DFT results

Formula & Case & Functional & Remark & Result \\
\hline
NH$_2$ adsorbed on Cu(100) bearing a half-monolayer c(2×2) Cl adlayer in fourfold hollow sites & coverage 0.99 per nm², intact & rev-vdW-DF2 & not checked against measurements; a bond of the surface opens & adsorption energy (negative if bound) -1.40 eV \\
atomic Cl adsorbed on Al/Ni-terminated NiAl(110) precovered with 7.5 CH3 per nm² & 0.94 nm² cell & r²SCAN+rVV10//rev-vdW-DF2 & the same calculation in rev-vdW-DF2 missed its lab check on clean surfaces; the layer has a lower arrangement that the search missed & adsorption energy E$_{ads}$ (negative = bound) -3.81 eV; adsorption energy difference from the bare surface (positive if weaker) -0.36 eV \\
atomic I adsorbed on Ru/Si-terminated CsCl-type RuSi(110) precovered with 5.1 I per nm² & 0.97 nm² cell & RPBE//rev-vdW-DF2 & the same calculation in rev-vdW-DF2 missed its lab check on clean surfaces & adsorption energy E$_{ads}$ (negative = bound) -1.12 eV; adsorption energy difference from the bare surface (positive if weaker) 1.00 eV \\
atomic I on the mixed Co/Si-terminated CoSi$_2$(110) surface & - & rev-vdW-DF2 & this method missed its lab check & adsorption energy E$_{ads}$ (negative = bound) -2.63 eV; formation energy (reference species: HI(g), H$_2$(g)) -1.51 eV \\